cubic zirconium nitride(110) slab, 8.1 Å thick layer; rev-vdW-DF2 (remark: doubtful: it includes the strain energy of another functional's geometry); specific surface energy 3.00 J/m2
MnFe(101) slab (space group No. 123), 11.9 Å thick layer; WC (remark: doubtful: it includes the strain energy of another functional's geometry); specific surface energy 2.91 J/m2